{"compound": "In2CO", "space_group": "P3m1, no. 156", "method": "SevenNet-l3i5 (machine-learned potential)", "lowest zone-centre optic mode frequency (negative when imaginary) [1/cm]": 83.76}